According to ωB97M-V//PBE0-D3(BJ), the gas-phase reaction TeMe(NCO) → TeMe + NCO (remark: not checked against measurements; spin-orbit coupling is treated only roughly) has a bond strength as the dissociation enthalpy at T = 298 K of 245.4 kJ mol⁻¹, a ΔG_rxn at 298 K and 1 bar of 203 kJ mol⁻¹, a ΔG_rxn at 500 K and 1 bar of 172 kJ mol⁻¹ and a ΔG_rxn at 700 K and 1 bar of 141 kJ mol⁻¹.
According to ωB97M(2)//PBE0-D3(BJ), the gas-phase reaction GaBr3(thf) → GaBr3 + THF (thf: tetrahydrofuran) (remark: this method missed its lab check) has a bond strength as the dissociation enthalpy at T = 298 K of 112.6 kJ mol⁻¹.
According to PBE0-D3(BJ), the gas-phase reaction SbMe2(hmds) → SbMe2 + hmds (hmds: bis(trimethylsilyl)amido) (remark: not checked against measurements) has a bond strength as the dissociation enthalpy at T = 298 K of 277.5 kJ mol⁻¹ and a reaction entropy at 298 K and 1 bar of 219 J/(mol K).
According to ωB97M(2)//PBE0-D3(BJ), the gas-phase reaction GeCl2(OMe2) → GeCl2 + Me2O (remark: not checked against measurements) has a bond strength as the dissociation enthalpy at T = 298 K of 66.0 kJ mol⁻¹.
According to ωB97M-V//PBE0-D3(BJ), the gas-phase reaction NH2Cl → NH2 + Cl (remark: not checked against measurements) has a bond strength as the dissociation enthalpy at T = 298 K of 258.9 kJ mol⁻¹, a ΔG_rxn at 298 K and 1 bar of 223 kJ mol⁻¹, a ΔG_rxn at 500 K and 1 bar of 198 kJ mol⁻¹ and a ΔG_rxn at 700 K and 1 bar of 173 kJ mol⁻¹.
At the PBE0-D3(BJ) level, the gas-phase reaction SiCl2(OMe2) → SiCl2 + Me2O (remark: not checked against measurements) shows a bond strength as the dissociation enthalpy at T = 298 K of 65.1 kJ mol⁻¹ and a reaction entropy at 298 K and 1 bar of 150 J/(mol K).
At the r2SCAN-D4//PBE0-D3(BJ) level, the gas-phase reaction ScCl2(OEt) → ScCl2 + OEt (remark: not checked against measurements) shows a bond strength as the dissociation enthalpy at T = 298 K of 471.9 kJ mol⁻¹.
According to CCSD(T)//PBE0-D3(BJ), the gas-phase reaction Ga(SiH3)3 → Ga(SiH3)2 + SiH3 (remark: not checked against measurements) has a bond strength as the dissociation enthalpy at T = 298 K of 277.3 kJ mol⁻¹.
According to ωB97M-V//PBE0-D3(BJ), the gas-phase reaction GeH2Cl2 → GeHCl2 + H has a bond strength as the dissociation enthalpy at T = 298 K of 333.9 kJ mol⁻¹, a ΔG_rxn at 298 K and 1 bar of 297 kJ mol⁻¹, a ΔG_rxn at 500 K and 1 bar of 271 kJ mol⁻¹ and a ΔG_rxn at 700 K and 1 bar of 244 kJ mol⁻¹.
According to ωB97M-V//PBE0-D3(BJ), the gas-phase reaction SiMe3(iPr-amd) → SiMe3 + iPr-amd (iPr-amd: N,N'-diisopropylacetamidinato) (remark: not checked against measurements) has a bond strength as the dissociation enthalpy at T = 298 K of 394.6 kJ mol⁻¹, a ΔG_rxn at 298 K and 1 bar of 331 kJ mol⁻¹, a ΔG_rxn at 500 K and 1 bar of 287 kJ mol⁻¹ and a ΔG_rxn at 700 K and 1 bar of 244 kJ mol⁻¹.
At the ωB97M-V//PBE0-D3(BJ) level, the gas-phase reaction Hf(SiMe3)Cl3 → HfCl3 + SiMe3 (remark: not checked against measurements) shows a bond strength as the dissociation enthalpy at T = 298 K of 259.1 kJ mol⁻¹, a ΔG_rxn at 298 K and 1 bar of 207 kJ mol⁻¹, a ΔG_rxn at 500 K and 1 bar of 169 kJ mol⁻¹ and a ΔG_rxn at 700 K and 1 bar of 132 kJ mol⁻¹.
According to ωB97M-V//PBE0-D3(BJ), the gas-phase reaction WBr4 → WBr3 + Br has a bond strength as the dissociation enthalpy at T = 298 K of 295.6 kJ mol⁻¹, a ΔG_rxn at 298 K and 1 bar of 254 kJ mol⁻¹, a ΔG_rxn at 500 K and 1 bar of 224 kJ mol⁻¹ and a ΔG_rxn at 700 K and 1 bar of 193 kJ mol⁻¹.